[GGA-PBEsol] K2SrCr2O8 (potassium strontium chromium oxide) [R-3m]: effective mass of electrons = 2.78 m₀
[optB88-vdW] VMoC (vanadium molybdenum carbide) [P3m1], (11-20) surface, 5.9 Å thin film (remark: doubtful: it includes the strain energy of another functional's geometry): surface energy per unit area = 3.5 J/m²
[EAM (force field)] Co2 Cu1 Fe8 Ni1 Pd4 [I4/mmm]: Hill-averaged shear modulus GH = 47.03 GPa, Young's modulus E in the Hill approximation = 127.8 GPa, maximum zone-centre phonon frequency ω_max of the modelled cell = 255.4 cm⁻¹, mixing energy relative to Fe4CoPd2Ni and Fe4CoPd2Cu in the P4/mmm structure = 0.061 meV atom⁻¹, Poisson's ratio (Voigt–Reuss–Hill average) = 0.358, polycrystalline P-wave velocity = 4.810 km s⁻¹
[MACE-MPA-0 (machine-learned potential)] K2AcBiTe4 (potassium actinium bismuth telluride) [P2/m]: average volume per atom = 40 Å3/atom
[GGA-PBEsol] Ag1 O2 Rb1 S1 Tl4 [P4/mmm]: ΔHf = -0.4 eV atom⁻¹
[GGA-PBEsol] intermetallic Ca3Ag2Zn (100) surface [Cmmm], 10.2 Å thin film: surface energy per unit area = 0.7 J/m²
[HSE06 hybrid DFT] SnGe3Si6 [Imm2], neutral Ge vacancy (site 3 of 3), 30-atom cell (remark: doubtful: a label or description may not fit the structure that was computed): calculated ε(lowest unoccupied) − ε(highest occupied) = 0.000 eV
[Hartree-Fock] Br1 Cl3 Ni2 [P1] (remark: doubtful: it includes the strain energy of another functional's geometry): mixing energy relative to NiCl2 and NiBr2 in the P21/c structure = 2.808 meV atom⁻¹
[r2SCAN meta-GGA] cubic BaSi2, cesium on the barium site, on 1 of 16 sublattice sites (remark: doubtful): substitution energy E_sub = 2.2 eV
[r2SCAN meta-GGA] Cd2 Mg2 S1 Te3 [Cm]: effective mass of electrons = 0.18 m₀
[GGA-PBEsol] Sr4SiGe3 [Pmm2], Ga substituting for Ge (site 1 of 3), 1 in 12: substitution energy E_sub = 0.3 eV
[GGA-PBEsol] In2SnTe [I-42d], neutral Sn-on-Te antisite, 32-atom cell: calculated ε(lowest unoccupied) − ε(highest occupied) = 0.000 eV
[BEEF-vdW] MgAu8Al2 [P-1], neutral Au vacancy (13-fold site), 33-atom cell: density of states within about 0.4 eV of the Fermi energy = 0.263 states/eV per atom
[PET-OMAD-S (machine-learned potential)] intermetallic Y3Zn2Ag [P-3m1]: ΔHf = -0.4 eV atom⁻¹
[HSE06 hybrid DFT] MoMnF5 (molybdenum manganese fluoride) [C2/c], neutral manganese vacancy, cell size N_atoms = 28: calculated largest spacing between adjacent energy levels near the Fermi level = 1.581 eV, M_tot per cell = 5 μ_B, maximum site-projected spin moment = 4.134 μ_B
[GGA-PBEsol] BaZnInGa2 [Imm2], (010) surface, 11.3 Å film (remark: doubtful): density of states within about 0.2 eV of the Fermi energy = 0.492 states/eV per atom
[BLYP] intermetallic La6Al7 [R-3m]: calculated band-gap energy = 0.0 eV
[PET-OMat-S (machine-learned potential)] A15 Nb3Al, gold on the niobium site, on 1 of 24 sublattice sites: substitution energy E_sub = -0.3 eV
[GGA-PBEsol] Lu6RuO12 (lutetium ruthenium oxide) [R-3], neutral fluorine at an interstitial site, cell size N_atoms = 38: density of states within about 0.4 eV of the Fermi energy = 0.265 states/eV per atom, spin polarisation of the electronic states near the Fermi level = 63.52 %, M_tot per cell = 5 μ_B, maximum site-projected spin moment = 1.504 μ_B
[GGA-PBEsol] HfZrMn3Ge4 (hafnium zirconium manganese germanide) [Fmm2]: density of states within about 0.4 eV of the Fermi energy = 0.516 states/eV per atom, spin polarisation of the electronic states near the Fermi level = 11.93 %, maximum site-projected spin moment = 2.041 μ_B, mixing energy relative to Hf2Mn3Ge4 and Zr2Mn3Ge4 in the Fmmm structure = -0.029 meV atom⁻¹
[GGA-PBEsol] intermetallic MgSc2Mn [P4/mmm], neutral scandium antisite on the magnesium site, cell size N_atoms = 32: density of states within about 0.4 eV of the Fermi energy = 1.070 states/eV per atom, spin polarisation of the electronic states near the Fermi level = -38.06 %, maximum site-projected spin moment = 1.196 μ_B
[r2SCAN meta-GGA] Se [Pm-3m]: a = 2.816 Å, density = 5.873 g/cm^3, mean nearest-neighbour (NN) spacing = 2.816 Å, minimum atomic pair distance r_min = 2.816 Å [measured: a = 2.97 Å (α'-Se cubic); Se (grey, P3121): density = 4810 kg/m³, or 4.81 g/cm³]
[HSE06 hybrid DFT] CsPdBr3 (cesium palladium bromide) [C2/c], (110) surface, 12.7 Å thin film: E_vac − E_VBM = 6.1 eV
[HSE06 hybrid DFT] Ga4AlN2As3 [R3m], (11-20) surface, 3.7 Å film: calculated min. direct gap = 2.818 eV
[HSE06 hybrid DFT] LaAuO [P4/nmm], (101) surface, 10.6 Å film: calculated min. direct gap = 0.991 eV
[GGA-PBEsol] As1 B1 Ga1 Sb1 [Pmm2], neutral antimony antisite on the gallium site, cell size N_atoms = 32: density of states within about 0.4 eV of the Fermi energy = 0.195 states/eV per atom
[GGA-PBEsol] BaCaZn2Sn2 [P-3m1], (11-20) surface, 7.0 Å film: mean nearest-neighbour (NN) spacing = 2.889 Å, slab thickness between the outermost nuclei = 5.046 Å, minimum atomic pair distance r_min = 2.683 Å
[PET-MAD-S 1.6 (machine-learned potential)] intermetallic LaHfRh2 [P4/mmm]: average volume per atom = 20 Å3/atom
[DFT-LDA] SrSn2As2 [R-3m], (11-20) surface, 8.4 Å film: calculated band-gap energy = 0.2 eV
[DFT-LDA] rocksalt ScSe [Fm-3m], niobium on the scandium site, on 1 of 16 sublattice sites (remark: doubtful: it includes the strain energy of another functional's geometry): substitution energy E_sub = 2.9 eV
[HSEsol] Ti2GaC MAX phase (10-10) surface [P63/mmc], 7.9 Å thin film: work function = 3.9 eV
[r2SCAN+rVV10] Ag3Sc2AlO6 (silver scandium aluminum oxide) [C2/m]: effective mass of electrons = 0.56 m₀